First-principles data

| Formula | Symmetry | Case | Theory | Average Ca 2p3/2 core-electron binding energy (CEBE) in the core-hole approach [eV] | Span of 2p3/2 XPS binding energies over all calcium sites [eV] |
|---|---|---|---|---|---|
| Ca3SnTe4 | Pm-3m | element: Ca | r2SCAN, with a core hole | 346.63 | 0.00 |